DFT results

r2SCAN+rVV10 run on 6.25 cat.% Sr-doped monoclinic (P21/c) HfO₂ with charge-compensating vacancies on 3.12% of the oxygen sites and the dopants filling consecutive cation planes perpendicular to the c axis of the polar phase, no external stress, supercell composition Hf₃₀Sr₂O₆₂ finished: mean bond length of Sr = 2.361 Å, mean bond length of O = 2.131 Å